Calculated properties

CuPt$_{2}$Zr in Pmmn, orthorhombic by DFT (r2SCAN) → B$_{0}$ 202 GPa
CoGa$_{2}$Mg in P2$_{1}$/c, monoclinic by DFT (PBEsol) → density 6.26 g/cm^3, energy relative to the most stable decomposition products -40 meV/atom, electronic DOS g(E$_{F}$) 0.22 per eV per atom